Crystal; System; Theory; Remark; Result
uncovered (0001) face of ruthenium; "band of the symmetric Ru-N stretch of N bonded to two C and two Ru (mixed with the motion of the slab's own bonds; one mode per cell) at the reacting site before the step NMe2* → NMe* + CH3* (earlier: NMe2 is adsorbed alone), A_cell = 1.0 nm²"; PBEsol; not checked against measurements; IR intensity per cell from the dynamic dipole normal to the surface 1.3 km/mol
short-circuited ZrB₂(0001)/Pca2_1-ZrO₂(001)/ZrB₂(0001) heterostructure with each electrode terminated by its Zr plane; 8 cation layers thick, AlB₂-type ZrB₂ strained to match the film, single domain with abrupt interfaces, polarization relative to cubic fluorite, layers numbered along the polarization direction; r²SCAN+rVV10; "not checked against measurements; the film became distorted at an interface"; "out-of-plane polar shift between the cation and anion sublattices at cation layer 2 0.26 Å; out-of-plane polar shift between the cation and anion sublattices at cation layer 3 0.27 Å; out-of-plane polar shift between the cation and anion sublattices at cation layer 4 0.27 Å; out-of-plane polar shift between the cation and anion sublattices at cation layer 5 0.27 Å; out-of-plane polar shift between the cation and anion sublattices at cation layer 6 0.27 Å; out-of-plane polar shift between the cation and anion sublattices at cation layer 7 0.11 Å"
gas-phase reaction TiCl4 + NH3 → TiCl3(NH2) + HCl; -; PBE0-D3(BJ); not checked against measurements; entropy change of the reaction at 298 K and 1 bar 22 J/(mol K)
substitutional N on an O site near the amorphous HfO₂/amorphous In₃GaZn₂O₈ interface; mixed Hf/In/Zn coordination (2/1/1), 0.5 Å inside a-HfO₂ from interface 1; HSE06; "one site in one model; a metastable level; includes a wider rearrangement of the stack; this method missed its lab check"; "defect level (+1/0) above EV of a-In₃GaZn₂O₈ 1.81 eV; (+1/0) charge transition level below the CBM of amorphous In₃GaZn₂O₈ 0.45 eV; defect level (+1/0) above EV of a-HfO₂ 2.23 eV; (+1/0) charge transition level below the CBM of amorphous HfO₂ 3.33 eV"